Computed values

[vdW-DF-cx] Mg2HfN2 (space group P-3m1): ΔHf = -1.2 eV/atom
[PBEsol] Al4Pt2Ho3 (space group P-62m): ΔHf = -0.9 eV/atom